Calculated properties

Task: estimate the HSE result for MgAl$_{2}$GeO$_{6}$ (space group R3).
Answer: calculated E$_{gap}$ 6.51 eV

Q: What does r²SCAN+rVV10 give for Ti$_{4}$InGeN$_{2}$ (space group P-6m2)?
A: The calculated E$_{gap}$ is 0.00 eV.